First-principles data

GGA-PBEsol run on rhombohedral CoNiO2 (R-3m), -3.6% biaxial strain parallel to (0001), zero out-of-plane strain finished: electronic density of states near the Fermi level (within about 0.2 eV) = 0.487 states/eV per atom, ⟨vF⟩ = 1.775 10⁵ m/s, DOS spin polarization near EF = -97.47 %, largest local spin magnetic moment μ_spin = 2.212 μB, E_strain = 32.11 meV per atom, half-trace of the in-plane stress tensor (compression negative) = -17.87 GPa